Calculations on Ba1 H4 Ni1 [Cmcm] with DFT (r2SCAN) yield an average H2 desorption energy for complete release of 1.26 eV per molecule and a maximum mass loss as H2 of 2.02 %.

With DFT (r2SCAN), we obtain for Al1 H6 Li1 Rb2 [P-3m1] an average H2 desorption energy for complete release of 1.07 eV per molecule and a maximum mass loss as H2 of 2.87 %.